Computed values

Ag2B2TeS2Se (C2) was studied in r2SCAN, where its formation energy equals -0.17 eV atom⁻¹.
Within HSE06, monoclinic KAgO2 (#12) is found to have a formation energy of -0.57 eV atom⁻¹.
trigonal BaCa (#164) was studied in HSE06, where its formation energy equals 0.06 eV atom⁻¹.
Within HSE06, triclinic CsRb3TlBr5 (#1) is found to have a formation energy of -1.75 eV atom⁻¹.
monoclinic Sr2PdPtAs2 (#7) was studied in MACE-MPA-0 (machine-learned potential), where its formation energy equals -1.00 eV atom⁻¹.
Within PBEsol, Ge2SSe (R-3m) is found to have a formation energy of -0.26 eV atom⁻¹.
Within LDA, orthorhombic Al2PTaO8 (#65) (remark: doubtful: it includes the strain energy of another functional's geometry) is found to have a formation energy of -3.00 eV atom⁻¹.
Within PBEsol, orthorhombic MgCd2ZnTe4 (#25) is found to have a formation energy of -0.49 eV atom⁻¹.
Ti4GeSiC2 (P-6m2) was studied in PET-OMat-S (machine-learned potential), where its formation energy equals -0.83 eV atom⁻¹.
orthorhombic YLuCo4Ge4 (#65) was studied in HSE06, where its formation energy equals -0.45 eV atom⁻¹.
Within PBEsol+D3(BJ), cubic Ba2ZnSn (#225) is found to have a formation energy of -0.49 eV atom⁻¹.
Within HSE06, monoclinic ScIn2Te2S2 (#8) is found to have a formation energy of -0.86 eV atom⁻¹.
rhombohedral CsRbK2ZnSb2 (#160) was studied in r2SCAN, where its formation energy equals -0.56 eV atom⁻¹.
Within PET-OMat-S (machine-learned potential), Hf2NbRh6Zn3 (Immm) is found to have a formation energy of -0.71 eV atom⁻¹.
tetragonal Nb2Ag (#140) was studied in r2SCAN+D3(BJ)-ATM, where its formation energy equals 0.48 eV atom⁻¹.
HgBe5S3Se3 (P3m1) was studied in r2SCAN+D3(BJ), where its formation energy equals -0.86 eV atom⁻¹.
tetragonal HfCuGa2 (#123) was studied in PET-OMAD-S (machine-learned potential), where its formation energy equals -0.40 eV atom⁻¹.
tetragonal NiRh4Al5 (#83) was studied in mBEEF (remark: doubtful: it includes the strain energy of another functional's geometry), where its formation energy equals -1.17 eV atom⁻¹.
Within HSE06, trigonal Cs6OTe2 (#164) (remark: doubtful: it includes the strain energy of another functional's geometry) is found to have a formation energy of -1.08 eV atom⁻¹.
monoclinic Hf4NbMoC6 (#12) was studied in LDA (remark: doubtful: it includes the strain energy of another functional's geometry), where its formation energy equals -0.79 eV atom⁻¹.
BeZn3SeTe3 (Cm) was studied in PBEsol, where its formation energy equals -0.43 eV atom⁻¹.
rhombohedral Ba6MgZnS8 (#155) was studied in r2SCAN, where its formation energy equals -2.12 eV atom⁻¹.
Within vdW-DF, tetragonal La2CoCuC (#123) (remark: doubtful: it includes the strain energy of another functional's geometry) is found to have a formation energy of -0.24 eV atom⁻¹.
tetragonal Ga5P2As3 (#119) was studied in LDA, where its formation energy equals -0.34 eV atom⁻¹.
tetragonal Sr2TiPtO6 (#87) was studied in LDA, where its formation energy equals -2.75 eV atom⁻¹.
orthorhombic TiWCN (#31) was studied in PBEsol, where its formation energy equals -0.75 eV atom⁻¹.
tetragonal BeHgGe2P4 (#82) was studied in r2SCAN+D3(BJ) (remark: doubtful: it includes the strain energy of another functional's geometry), where its formation energy equals -0.13 eV atom⁻¹.
monoclinic Cd3Hg2Se3Te2 (#8) was studied in r2SCAN+D4 (remark: doubtful: it includes the strain energy of another functional's geometry), where its formation energy equals -0.47 eV atom⁻¹.
PtIn4 (Pm-3m) was studied in SOGGA, where its formation energy equals -0.04 eV atom⁻¹.
Within r2SCAN, monoclinic CuAgB2S2Se2 (#5) is found to have a formation energy of -0.25 eV atom⁻¹.
Within SCAN, orthorhombic WTaAl2 (#65) is found to have a formation energy of -0.10 eV atom⁻¹.
tetragonal TiSiO4 (titanium orthosilicate) (#82) was studied in HSE06, where its formation energy equals -3.09 eV atom⁻¹.